DFT results

According to PET-MAD-S 1.6 (machine-learned potential), the (101) face of tetragonal RhTi5Sb2 (I4/mcm, no. 140) (6.9 Å thick film) has a surface energy of 1.72 J/m².